Computed values

[transition-state theory on r²SCAN+rVV10] amorphous Si3N4 with 4.3 NH2 and 4.3 NH per nm², carrying the product of N-H* + WCl5 → N-WCl4* + HCl, reaction WCl4* + H2 → WHCl3* + HCl, 1.16 nm² cell, gas at 10 Pa (remark: not checked against measurements; its edge-sharing tetrahedra may be unusually reactive; one patch of a glass that a learned potential made; the slab has a lower form): log10 of the net rate per site in s⁻¹, ignoring competing reactions (150 °C) = -11.7, log10 of the net rate per site in s⁻¹, ignoring competing reactions (250 °C) = -9.0, log10 of the net rate per site in s⁻¹, ignoring competing reactions (350 °C) = -7.2, log10 of the net rate per site in s⁻¹, ignoring competing reactions (450 °C) = -5.8
[transition-state theory on r²SCAN+rVV10] phosphorus-doped oxide (PSG) with 1 P per 8 Si (Si32P4O74 cell), reaction Si-O + H2 → Si-H + H-O of one molecule with one Si-O bond, at one 1.63 Å bond picked for a low transition state, with the attacked Si bonded to 4 O, and the leaving O to 2 Si at an angle of 132° to the bond (remark: not checked against measurements; the glass is a bond-switching model; may be several orders of magnitude too high; no tunnelling or back reaction): log10 of the rate constant in s⁻¹ (once the molecule is beside the bond, 25 °C) = -27.1, log10 of the rate per bond in s⁻¹ (in equilibrium with the gas at 1 bar, 25 °C) = -29.8